Calculated properties

- aqueous conversion of [Ge(H3SiO4)2(OH)4]²⁻ (octahedral, singlet, ligand bound by 2 O, protonated at O ×6) to [Ge(H2SiO4)(H3SiO4)(OH)3]²⁻ (trigonal bipyramidal, singlet, ligand bound by 2 O, protonated at O ×5), balanced by liquid water; ligand, in any protonation state: silicate: ωB97M-V/SMD//B3LYP-D4 with 12 explicit outer waters and a learned potential's vibrations (remark: not checked against measurements; unsure by about 10 kJ/mol) standard Gibbs energy change at 25 °C 18.0 kJ/mol
- HF-mediated Ge–O bond cleavage in Ge(GeH3)3–OGeH3 in water, a cluster model of germanium's native oxide, 3 further explicit waters, etchant at 1 mol/L, associative path: ωB97M-V/C-PCM//B3LYP-D4 (remark: this method missed its lab check; no saddle was found, so a constrained structure stands in for it) Gibbs energy of the first transition state relative to the separated reactants (Ge-F forms, 25 °C) 107.7 kJ/mol, Gibbs energy of the second transition state relative to the separated reactants (Ge-O breaks, 25 °C) 23.1 kJ/mol
- initially bare GaAs(110), after adsorbing 11.8 F per nm², removal of one surface atom as AsF3(g), 1.35 nm² cell: HSE06//r2SCAN+rVV10 (remark: not checked against measurements; a rebuilt layer, which a real surface needn't reach; an upper bound) removal energy (at the easiest site found, with any ligands taken from the surface) 2.90 eV
- hydroxyl-terminated hexagonal La2O3(0001) with a surface OH density of 10.0 nm⁻², Cl atom (in Cl4Ta; bonded to Ta; one of 4 alike) of the adsorbed product of the step O-H* + TaCl5 → O-TaCl4* + HCl, coverage 0.83 per nm²: r2SCAN+rVV10 (remark: one of several forms of this termination; the surface is metastable, as it has a lower form; the product may have lower forms) bond length Cl-Ta 2.35 Å, height above the adsorbate-free surface's top heavy atom 2.8 Å
- (111) facet of CdF2, reaction Cd(Me2amd)* + F* + H(Me2amd)(g) → Cd(Me2amd)2* + HF(g) (Me2amd = N,N'-dimethylacetamidinate) at a top Cd atom (originally bonded to 7 F), 1.50 nm² cell: ωB97M-V//r2SCAN+rVV10 (remark: not checked against measurements; a state may be metastable) reaction energy of the ligand's uptake 0.13 eV
- reaction Si2Cl6* → 2 SiCl3* on Ni/Si-terminated NiSi(111) precovered with 7.8 Ni per nm², 1.16 nm² cell: harmonic transition-state theory on optB88-vdW//rev-vdW-DF2 (remark: the same calculation in rev-vdW-DF2 missed its lab check on clean surfaces' barriers; an adsorbed state may be short-lived; the path may rise further; only an estimate, as no saddle converged; may be too fast, as any rise to the separated fragments isn't counted) log10 of the forward rate constant in s⁻¹ (200 °C) 12.5, log10 of the forward rate constant in s⁻¹ (300 °C) 12.4, log10 of the forward rate constant in s⁻¹ (400 °C) 12.4
- wurtzite BeO, substitutional bismuth impurity at the beryllium site: DD-RSH-CAM (remark: a further charge may be stable) highest stable charge 3 e, lowest stable charge -5 e
- hydroxylated monoclinic ZrO2 (-111) with terminal OH, bridging OH and H2O densities of 2.3, 2.3 and 2.3 nm⁻² respectively, reaction O-H* + AlMe2(OiPr) → O-AlMe(OiPr)* + CH4 (first ligand exchange), 1.33 nm² cell: HSE06-D3(BJ)//r2SCAN+rVV10 (remark: r2SCAN+rVV10 missed its lab check on barriers; other bonds change too) activation barrier (from the adsorbed state) 0.61 eV
- reaction Hf(N(CH3)2)(Cp)* → Hf(Cp)* + N(CH3)2* on Hf/N-terminated HfN(100): harmonic transition-state theory on optB88-vdW//rev-vdW-DF2 (remark: the same calculation in rev-vdW-DF2 missed its lab check on barriers) log10 of the forward rate constant in s⁻¹ (200 °C) -3.9, log10 of the forward rate constant in s⁻¹ (300 °C) -0.9, log10 of the forward rate constant in s⁻¹ (400 °C) 1.2, log10 of the backward rate constant in s⁻¹ (300 °C, per site at unit coverages) 7.1
- amorphous In-Zn mixed oxide with a molar In-to-Zn ratio of 1:2, O atom (neighbours Zn at 1.98 Å (which has 5 O), Zn at 1.98 Å (4 O), In at 2.14 Å (5 O), In at 2.17 Å (5 O)), defect-free, quenched sample 3, rearranged to a lower form, 1 eV broadening, energy scale calibrated to ZnO's measured peak: r2SCAN with a full core hole (remark: such values missed their lab check; a learned potential made the glass) onset of the O K-edge absorption (where the cross-section reaches 0.25 Mb) 531.85 eV, centroid of the O K-edge absorption (over 528 to 548 eV) 538.74 eV, peak energy of the O K-edge absorption (1st of 3 peaks) 533.6 eV, peak energy of the O K-edge absorption (2nd of 3 peaks) 539.5 eV, peak energy of the O K-edge absorption (3rd of 3 peaks) 543.0 eV
- amorphous multicomponent oxide with In, Ga and Zn cations in a mole ratio of 2:3:1, Ga atom (bonded to 4 O; 3.29 Å from the defect) at an O vacancy (charge +2; the missing O was bonded to 2 In and 2 Ga; nearest metals Ga at 2.2 Å, In at 2.4 Å, In at 2.5 Å, Ga at 3.0 Å and Ga at 3.3 Å): HSE06 on r2SCAN geometries (remark: such values missed their lab check; a learned potential made the glass) quadrupole coupling C_Q of ⁷¹Ga 22.4 MHz
- zircon-type HfSiO4, substitutional nitrogen impurity at the oxygen site adjacent to a substitutional boron impurity at the silicon site, charge -1, spin 1/2, about Cs symmetry, nucleus: O with 1 Si at 1.62 Å and 2 Hf at 2.11 to 2.25 Å, 2.88 Å from the atom with the most spin, mean of 2 alike: HSE06 isotropic ¹⁷O hyperfine coupling a -6.23 MHz, axial ¹⁷O hyperfine coupling b (A∥ = a + 2b) -2.72 MHz, net spin on the atom (in its Voronoi cell) 0.016 electrons, net s spin on the atom (in its PAW sphere) 0.001 electrons, net p spin on the atom (in its PAW sphere) 0.012 electrons
- amorphous multicomponent oxide with In, Ga and Zn cations in a mole ratio of 1:3:2, O atom (bonded to 1 In and 3 Zn; 3.84 Å from the defect) at interstitial H (charge -1; as a hydroxyl; nearest metals Ga at 2.3 Å, Zn at 2.5 Å, Zn at 3.0 Å, In at 3.2 Å and Zn at 3.4 Å): LAK on r2SCAN geometries (remark: such values missed their lab check; a learned potential made the glass; metals trap two of the electrons, and in HSE06 such forms are almost never as stable as charge +1) quadrupole coupling C_Q of ¹⁷O -1.85 MHz
- theta-Al2O3 (C2/m), N on O's site next to a vacancy of O, charge 0, spin 1/2, on the O site with 3 Al at a mean 1.83 Å and the O site with 4 Al at a mean 1.93 Å, about Cs symmetry, nucleus: O with 3 Al at 1.76 to 1.88 Å, 3.19 Å from the atom with the most spin, mean of 2 alike: r2SCAN on HSE06 geometries (remark: this charge is never the stable one) quadrupole coupling eQVzz/h of ¹⁷O 2.63 MHz, net spin on the atom (in its Voronoi cell) 0.029 electrons
- amorphous In-Ga mixed oxide with a molar In-to-Ga ratio of 1:2, In atom (bonded to 6 O; 3.36 Å from the defect) at interstitial H (charge -1; as H on metal; nearest metals In at 1.8 Å, Ga at 1.9 Å, Ga at 2.6 Å, In at 2.7 Å and Ga at 3.2 Å): HSE06 on r2SCAN geometries (remark: such values missed their lab check, which had only other elements; a learned potential made the glass; usually not the lowest form at this charge) quadrupole coupling C_Q of ¹¹⁵In -248 MHz
- rhombohedral ZnInGaO4 (R3m, No. 160), substitutional silver impurity at the gallium site, ordered model, neutral, 1e20 defects/cm³, 300 K, relaxation-time approximation: PBEsol (partly with r2SCAN force constants) + T-matrix and Boltzmann transport (remark: the same calculation in r2SCAN missed its lab check; the real, disordered material conducts heat much less well) phonon frequency (below which 50% of the heat is carried) 1.3 THz, phonon mean free path (below which 50% of the heat is carried) 240 nm
- rutile TiO2 (P4_2/mnm, No. 136), substitutional cobalt impurity at the titanium site, charge 0, spin 1/2, about C1 symmetry, nucleus: O with 1 Co at 1.89 Å and 2 Ti at 1.92 to 1.98 Å, 1.89 Å from the atom with the most spin, mean of 3 alike: r2SCAN on HSE06 geometries (remark: a lower, rearranged state exists) quadrupole coupling eQVzz/h of ¹⁷O -5.19 MHz, net spin on the atom (in its Voronoi cell) 0.009 electrons
- Si3N4(0001) (β phase, NH2: 6.0 nm⁻², NH: 6.0 nm⁻²), O atom (in C2CoNO3; bonded to N) of the adsorbed product of the step Co(CO)3(NO) → Co(CO)2(NO)* + CO, coverage 0.67 per nm²: r2SCAN+rVV10 (remark: the product may have lower forms) bond length O-N 1.17 Å, height above the adsorbate-free surface's top heavy atom 2.4 Å
- additional Cl atom in a-Ru80P20, in one cell, at the most stable site, with nearby atoms Ru 2.30, Ru 2.30, Ru 2.37, Ru 2.37, Ru 2.59, Ru 2.93 Å away: r2SCAN (remark: a learned potential made the glass) Bader charge of Cl -0.51 e, rough partial volume of Cl 16.5 Å³, largest displacement of a host atom (one of Ru) 1.26 Å
- elementary step HI_ad → H_ad + I_ad on the Rh(111) surface in the presence of 3.0 coadsorbed CH2CHCH2 per nm², 1.01 nm² cell: r2SCAN+rVV10//rev-vdW-DF2 (remark: the same calculation in rev-vdW-DF2 missed its lab check on clean surfaces' barriers; an adsorbed state may be short-lived; the saddle is mainly another motion than the bond's breaking; the slab's lower magnetic state isn't used) activation barrier from the adsorbed reactant 0.13 eV
- amorphous In-Ga mixed oxide with a molar In-to-Ga ratio of 3:1, O atom (bonded to 3 In and 1 Ga; 3.46 Å from the defect) at interstitial H (charge -1; as a hydroxyl; nearest metals In at 2.5 Å, In at 2.6 Å, In at 2.8 Å, In at 3.0 Å and In at 3.3 Å): LAK on r2SCAN geometries (remark: such values missed their lab check; a learned potential made the glass; it may ionize in a larger cell; metals trap two of the electrons, and in HSE06 such forms are almost never as stable as charge +1) quadrupole coupling C_Q of ¹⁷O 1.75 MHz
- amorphous In-Zn oxide (In:Zn = 5:1), In atom (bonded to 6 O at 2.07 to 2.39 Å) (the higher in coupling of 2 such), defect-free, quenched sample 3: r2SCAN (remark: such values missed their lab check, which had only other elements; a learned potential made the glass; the sign means little, as η is near 1) quadrupole coupling C_Q of ¹¹⁵In -93 MHz, field-gradient asymmetry η 0.92
- amorphous In-Zn mixed oxide with a molar In-to-Zn ratio of 1:3, In atom (bonded to 5 O; 2.99 Å from the defect) at an O vacancy with one H 3.4 Å away (charge -1; as H on metal; the missing O was bonded to 3 In and 1 Zn; the metals nearest to the vacant site are In at 1.7 Å, Zn at 2.0 Å, Zn at 2.2 Å, Zn at 2.7 Å and Zn at 3.0 Å): r2SCAN (remark: not checked against measurements; a learned potential made the glass; it may ionize in a larger cell; metals trap two of the electrons, and in HSE06 such forms are almost never as stable as charge +1; without the cell's charged background, about 0.2 eV higher per unit of positive charge; with the core hole its sign may differ) initial-state In 1s binding-energy shift (relative to its element's mean in the defect-free film) 0.28 eV, initial-state In 1s binding-energy shift (relative to the same atom without the defect) 0.10 eV
- tetragonal SrTiO3, substitutional chromium impurity at the titanium site, charge +1, spin 1/2, about C1 symmetry, nucleus: O with 1 Ti at 1.83 Å, 1 Cr at 2.11 Å and 3 Sr at 2.67 to 2.78 Å, 2.11 Å from the atom with the most spin: DD-PBE0 on HSE06 geometries (remark: some of the distortion may be the host's own) isotropic ¹⁷O hyperfine coupling a -1.36 MHz, axial ¹⁷O hyperfine coupling b (A∥ = a + 2b) -1.74 MHz, quadrupole coupling eQVzz/h of ¹⁷O -1.82 MHz, net spin on the atom (in its Voronoi cell) 0.009 electrons